DFT (r2SCAN) run on Br2 Pt2 Se1 in I-4m2 finished: volume per atom = 25 A^3/atom
r2SCAN+rVV10 run on Sn1 Sr3 Te4 in Cm finished: volume per atom = 36 A^3/atom